DFT results

[B3LYP-D4/C-PCM] fourth transition state in the aqueous cleavage of the Ge-O bond of GeF3-OSiH3 (a cluster model of SiGe's oxide) by H3PO4, 3 further explicit waters, etchant at 1 mol/L, associative path; at this point: H transfer: interatomic distance r(Ge-O) for the bond to the departing group = 1.995 Å, absolute value of the imaginary frequency = 423 cm-1
[B3LYP-D4/C-PCM] first transition state for Ge-O bond cleavage by HF with H₃O⁺ in the GeO₂ cluster model Ge(OH)₃-OGe(OH)₃ in water, 3 further explicit waters, etchant at 1 mol/L, its parts already together, associative path; at this point: Ge-F forms: interatomic distance r(Ge-O) for the bond to the departing group = 1.776 Å, absolute value of the imaginary frequency = 123 cm-1, germanium–fluorine separation along the forming bond = 2.511 Å, angle between the incoming and leaving groups at the reaction center = 83 °
[B3LYP-D4/C-PCM] 2nd intermediate in Ge-O cleavage with H₂PO₄⁻(aq) as the etching species and the Ge(OH)₃-OGe(OH)₃ cluster standing in for GeO₂, 3 further explicit waters, etchant at 1 mol/L, associative path; at this point: adduct: interatomic distance r(Ge-O) for the bond to the departing group = 2.153 Å
[B3LYP-D4/C-PCM] first transition state in the aqueous cleavage of the Ge-O bond of Ge(OH)3-OSi(OH)3 (a cluster model of SiGe's oxide) by H2O2 (keeping its O-O bond), 3 further explicit waters, etchant at 1 mol/L, associative path; at this point: Ge-O forms and H transfer: interatomic distance r(Ge-O) for the bond to the departing group = 1.796 Å, absolute value of the imaginary frequency = 454 cm-1, germanium–oxygen separation along the forming bond = 2.094 Å, angle between the incoming and leaving groups at the reaction center = 91 °
[B3LYP-D4/C-PCM] third intermediate in the aqueous cleavage of the Ge-O bond of GeF3-OGe(OH)3 (a cluster model of GeO2) by H2O2 (keeping its O-O bond), 3 further explicit waters, etchant at 1 mol/L, associative path; at this point: adduct: interatomic distance r(Ge-O) for the bond to the departing group = 1.827 Å
[B3LYP-D4/C-PCM] third intermediate in the aqueous cleavage of the Ge-O bond of GeF3-OSiH3 (a cluster model of SiGe's oxide) by H3PO4, 3 further explicit waters, etchant at 1 mol/L, associative path; at this point: adduct: interatomic distance r(Ge-O) for the bond to the departing group = 1.953 Å
[B3LYP-D4/C-PCM] first intermediate in the aqueous cleavage of the Ge-O bond of Ge(OH)2F-OSiH3 (a cluster model of SiGe's oxide) by acid hydrolysis with H3O⁺, 3 further explicit waters, etchant at 1 mol/L, associative path; at this point: adduct: interatomic distance r(Ge-O) for the bond to the departing group = 1.773 Å
[B3LYP-D4/C-PCM] third transition state in the aqueous cleavage of the Ge-O bond of Ge(OH)F2-OGe(OH)3 (a cluster model of GeO2) by HF with H3O⁺, 3 further explicit waters, etchant at 1 mol/L, its parts already together, associative path; at this point: H transfer: interatomic distance r(Ge-O) for the bond to the departing group = 1.919 Å, absolute value of the imaginary frequency = 422 cm-1
[B3LYP-D4/C-PCM] Ge(OH)₃-OSiH₃ dissolved in water, before any attack on the bond shown by the dash: interatomic distance r(Ge-O) for the bond to the departing group = 1.762 Å
[B3LYP-D4/C-PCM] second intermediate in the aqueous cleavage of the Ge-O bond of GeF3-OSiH3 (a cluster model of SiGe's oxide) by H3PO4, 3 further explicit waters, etchant at 1 mol/L, associative path; at this point: adduct: interatomic distance r(Ge-O) for the bond to the departing group = 1.850 Å
[B3LYP-D4/C-PCM] 2nd intermediate in Ge-O cleavage with HF₂⁻(aq) as the etching species and the GeCl₂(OH)-OGeH₃ cluster standing in for GeO₂, 3 further explicit waters, etchant at 1 mol/L, associative path; at this point: adduct: interatomic distance r(Ge-O) for the bond to the departing group = 1.954 Å
[B3LYP-D4/C-PCM] second intermediate in the aqueous cleavage of the Ge-O bond of Ge(OH)3-OGeH3 (a cluster model of GeO2) by HF with H3O⁺, 3 further explicit waters, etchant at 1 mol/L, its parts already together, associative path; at this point: adduct: interatomic distance r(Ge-O) for the bond to the departing group = 1.946 Å, Ge-F bond length (entering group) = 1.866 Å, angle between the newly formed bond and the leaving-group bond = 180 °
[B3LYP-D4/C-PCM] second transition structure along the aqueous reaction pathway for F⁻-mediated Ge–O scission in GeO₂ modeled as a Ge(OGeH₃)(OH)₂-OGeH₃ cluster, 3 further explicit waters, etchant at 1 mol/L, associative path; at this point: Ge-O breaks and 2 H transfers: interatomic distance r(Ge-O) for the bond to the departing group = 2.068 Å, absolute value of the imaginary frequency = 908 cm-1
[B3LYP-D4/C-PCM] 2nd TS of Ge-O scission in GeO₂ wet etching (etchant HCl, water solvent, cluster model Ge(OH)F₂-OGe(OH)₃), 3 further explicit waters, etchant at 1 mol/L, its parts already together, associative path; at this point: Ge-O forms and H transfer: interatomic distance r(Ge-O) for the bond to the departing group = 1.810 Å, absolute value of the imaginary frequency = 64 cm-1, germanium–oxygen separation along the forming bond = 2.829 Å, angle between the incoming and leaving groups at the reaction center = 76 °
[B3LYP-D4/C-PCM] 2nd TS of Ge-O scission in GeO₂ wet etching (etchant HCl, water solvent, cluster model Ge(OH)₃-OGe(OH)₃), 3 further explicit waters, etchant at 1 mol/L, its parts already together, associative path; at this point: H transfer: interatomic distance r(Ge-O) for the bond to the departing group = 1.920 Å, absolute value of the imaginary frequency = 517 cm-1